First-principles data

Compound & Space group & System & Functional & Remark & Result \\
\hline
InGaZnO4 & P2/m & Si on Ga's site next to a vacancy of In, Ga and Zn ordered in rows, charge -1, spin 1/2, on the In site with 6 O at a mean 2.19 Å, about C1 symmetry, nucleus: Ga with 5 O at 1.87 to 2.15 Å, 4.79 Å from the atom with the most spin & r2SCAN on HSE06 geometries & the sign means little, as η is near 1 & quadrupole coupling eQVzz/h of ⁶⁹Ga -7.22 MHz \\
Ti$_{3}$Ca$_{4}$O$_{10}$ & P2$_{1}$/c & - & GGA-PBEsol & this method missed its lab check; the Ruddlesden-Popper cell can't hold tilts that may lower it & calculated band gap 2.50 eV \\
the gas-phase dissociative ionization e⁻ + AsH(NH2) → AsH + NH2⁺ + 2 e⁻ & - & - & CCSD(T)//ωB97X-D3(BJ) & not checked against measurements & thermochemical threshold energy at 0 K 13.81 eV \\
a-Si$_{3}$N$_{4}$ surface model with NH$_{2}$ and NH terminations (areal densities of 4.3 and 4.3 nm⁻², respectively) & - & band of the bend of NH bonded to two Si (the 3rd highest in wavenumber of 3 such; one mode per cell), slab model with a cell area of 1.2 nm² & rev-vdW-DF2 & not checked against measurements; one small patch, and a learned potential made the glass & infrared intensity (per cell, field normal to the surface) 1.1 km/mol \\
famatinite Cu3SbS4 & I-42m & r2SCAN structure & PBEsol + Boltzmann transport with a constant relaxation time & the same calculation in r2SCAN missed its lab check on Hall coefficients for a constant mean free path; it has a gap, or nearly one, in some functional, so may be no metal; the mean Hall coefficient's sign depends on the scattering that is assumed & ordinary weak-field Hall coefficient at 295 K (negative if electron-like) (field along a) -0.486 ×10⁻¹⁰ m³/C; ordinary weak-field Hall coefficient at 295 K (negative if electron-like) (field along c) -20.1 ×10⁻¹⁰ m³/C; ordinary weak-field Hall coefficient at 295 K (negative if electron-like) (averaged over directions) -7.04 ×10⁻¹⁰ m³/C \\
bare C54-TiSi2(001) & - & reaction HfCp2Me2 → Hf(C5H5)2Me* + Me* (with further changes of bonds; HfCp2Me2 = bis(cyclopentadienyl)dimethylhafnium), 1.57 nm² cell & rev-vdW-DF2//r2SCAN+rVV10 & r2SCAN+rVV10 missed its lab check on barriers; a lower path may exist; a lower, reacted state exists; the slab has a lower form & activation barrier (from the adsorbed state) 0.59 eV \\
amorphous In-Zn oxide (In:Zn = 1:1) & - & O atom (bonded to 3 In and 1 Zn; 3.35 Å from the defect) at interstitial H (charge +1; as a hydroxyl; nearest metals In at 2.5 Å, In at 2.6 Å, In at 2.9 Å, In at 3.2 Å and Zn at 3.2 Å) & r²SCAN & such values missed their lab check; a learned potential made the glass; includes a lasting rearrangement of the glass & quadrupole coupling C_Q of ¹⁷O 1.82 MHz; field-gradient asymmetry η 0.65 \\
the reaction SiH3OC(CH3)(CHC(CH3)(O))* → acac* + SiH3* on Mo(321) & - & acac: acetylacetonate & r2SCAN+rVV10//rev-vdW-DF2 & not checked against measurements; a lower, chelated state may have been missed & reaction energy (each species adsorbed separately) -1.56 eV \\
cleavage of hydrogen from surface-bound CH$_{3}$CH$_{2}$CH, with CH$_{3}$CH$_{2}$C and H both staying adsorbed, on TaSi$_{2}$(10$\bar{1}$2) terminated by silicon & - & - & rev-vdW-DF2 & this method missed its lab check & activation barrier from the adsorbed reactant 0.41 eV \\
two-atom system of uncharged Br and Bi in free space & - & lowest electronic state obtained, classical binary collision, repulsive part of the potential only, bromine on bismuth at rest, incident energy in the lab frame & scalar-relativistic r2SCAN & not checked against measurements & nuclear stopping cross section (at 138 eV) 305 eV Å²; nuclear stopping cross section (at 415 eV) 580 eV Å²; nuclear stopping cross section (at 1382 eV) 1090 eV Å²; nuclear stopping cross section (at 4147 eV) 1790 eV Å² \\
CH$_{2}$CHCHC adsorbate on W(110) & - & - & RPBE//rev-vdW-DF2 & the same calculation in rev-vdW-DF2 missed its lab check & formation energy (against CH4(g) and H2(g)) 3.75 eV \\
two-atom system of uncharged Mg and Ca in free space & - & lowest state identified, atoms colliding head-on, vs. initial relative kinetic energy & scalar-relativistic Hartree-Fock & not checked against measurements & distance of closest approach (at 1000 eV) 0.4188 Å; distance of closest approach (at 3000 eV) 0.2558 Å \\
monoclinic (P21/c) HfO2 & - & clamped to the polar phase's (111) plane at 0% biaxial strain, in its own lowest orientation & r2SCAN+rVV10 & not checked against measurements; the monoclinic phase is strongly distorted & energy relative to the polar Pca21 film 47.1 meV per formula unit \\
reaction MoH2Cp2* → MoH2(cyclo[CCHCHCHCH])(Cp)* + H* on Si-terminated tetragonal MoSi2(112) & - & - & rev-vdW-DF2 & this method missed its lab check; the surface itself rearranges; the barrier may be too low, as DFT didn't follow the whole path; a much lower path may exist & activation barrier from the adsorbed reactant 1.29 eV; energy of the transition state relative to the gas-phase reactant -0.05 eV \\
gaseous CF3OCF=CF2 & - & name: perfluoro(methyl vinyl ether) & CCSD(T)//ωB97X-D3(BJ) & - & vertical ionization energy 10.74 eV; adiabatic ionization energy 9.68 eV; adiabatic electron affinity 0.25 eV \\
native cobalt oxide, modelled as wurtzite CoO(0001) with 5.7 bridging OH/nm² & - & tricarbonyl(2,3-dimethylbutadiene)ruthenium adsorbed, 1.40 nm² periodic slab model & transition-state theory on r2SCAN+rVV10 & not checked against measurements & Arrhenius activation energy of molecular desorption (250 °C) 0.68 eV; log10 of the prefactor of molecular desorption in s⁻¹ (250 °C) 17.8; log10 of the rate constant of molecular desorption in s⁻¹ (150 °C) 9.7; log10 of the rate constant of molecular desorption in s⁻¹ (250 °C) 11.3; log10 of the rate constant of molecular desorption in s⁻¹ (350 °C) 12.3; log10 of the rate constant of molecular desorption in s⁻¹ (450 °C) 13.0 \\